First-principles data

HSE06 run on Ti2Nb2CN3 (space group P4/mmm), neutral Nb-on-Ti antisite (next to 6 N), 32-atom cell, from the pure elements (remark: doubtful: it includes the strain energy of another functional's geometry) finished: formation enthalpy = 1.41 eV
PET-OMAD-S (machine-learned potential) run on ScInN2 (space group P1), neutral Cu interstitial, 24-atom cell, from the pure elements finished: formation enthalpy = 2.13 eV
PBEsol run on Pt4AgZn5 (space group P4/mmm), neutral Ag vacancy, 40-atom cell, from the pure elements finished: formation enthalpy = 0.68 eV
PBEsol run on RbAgBr3 (space group I4/m, no. 87), neutral vacancy on the Ag sublattice (VAg) (site 1 of 2), 30-atom supercell, referenced to the pure elements finished: formation enthalpy = 1.37 eV